ScK2SbTe3S (Pm) was studied in r2SCAN meta-GGA, where its total (electronic + ionic) dielectric constant equals 21.

When CeO2 (Fm-3m) is measured, the formation enthalpy is -1084 kJ/mol (298 K). Within SevenNet-0 (machine-learned potential), ceria (CeO2) is found to have a formation enthalpy of -3.5 eV/atom.

La2SH4 (R-3m) was studied in DFT-LDA, where its Debye temperature (elastic) equals 407.8 K.

In3Ca (Fm-3m) was studied in DFT-LDA, where its formation enthalpy equals -0.3 eV/atom.

Al5AgMoNb (Pmm2) was studied in DFT-LDA, where its density of states within about 0.2 eV of the Fermi energy equals 0.344 states/eV per atom.

Within DFT (PBEsol), Al6NiCo3Ti2 (I4mm) is found to have a polycrystalline longitudinal sound velocity of 7.236 km/s, a v_t (polycrystal) of 4.158 km/s and a Debye temperature (elastic) of 587.5 K.

Within BEEF-vdW, Ca2MnO3 (Immm) is found to have a magnetic moment per atom of 0.0 Bohr magnetons per atom.

Within PET-MAD-S 1.6 (machine-learned potential), LuTeF (R-3m) is found to have an elastic modulus C44 of 18.83 GPa, a Poisson's ratio (Voigt–Reuss–Hill average) of 0.301, a polycrystalline longitudinal sound velocity of 3.662 km/s, a v_t (polycrystal) of 1.952 km/s and a Debye temperature (elastic) of 228.5 K.